DFT results

elemental rhodium (Fm-3m), [1-10]-oriented step edge on the (110) face, no reconstruction, monolayer-high | LDA on rescaled PBEsol geometries (remark: not checked against measurements; not converged with the slab's thickness or the k-mesh; not resolved from the numerical error) | prefactor A of the repulsive energy per unit length A/w² between steps a distance w apart 92 meV Å
NiSi2, B step (close-packed, with a triangular microfacet) on the (111) surface, fluorite structure, unreconstructed, one layer high | r²SCAN+rVV10 on rescaled PBEsol geometries (remark: not checked against measurements; not converged with the slab's thickness or the k-mesh; not resolved from the numerical error) | prefactor A of the repulsive energy per unit length A/w² between steps a distance w apart 259 meV Å
cobalt metal (P63/mmc), densely packed steps that alternate between A and B on the (0001) facet, no reconstruction, monolayer-high | RPBE on rescaled PBEsol geometries (remark: not checked against measurements; not resolved from the numerical error) | prefactor A of the repulsive energy per unit length A/w² between steps a distance w apart -59 meV Å